{"compound": "Zr2Pt2GaBi", "space_group": "#122", "method": "r2SCAN", "static permittivity": 21.9}
{"compound": "ZnSe2O5", "space_group": "Pbcn", "method": "r2SCAN", "strongest Raman line [cm-1]": 843, "strongest Raman line percent of area": 27, "strongest Raman line efficiency [×10⁻⁹ per cm per sr]": 690, "total Raman efficiency [×10⁻⁹ per cm per sr]": 2600, "mean electronic permittivity": 3.88}
{"compound": "Si2Te3", "space_group": "#162", "method": "r2SCAN+rVV10", "rms displacement along one axis at 298 K (Si) [Å]": 0.122, "rms displacement along one axis at 298 K (Te) [Å]": 0.118}
{"compound": "defect chalcopyrite HgGa2Te4", "space_group": "#82", "method": "r2SCAN+rVV10", "isochoric specific heat at 298 K [J/(g K)]": 0.199}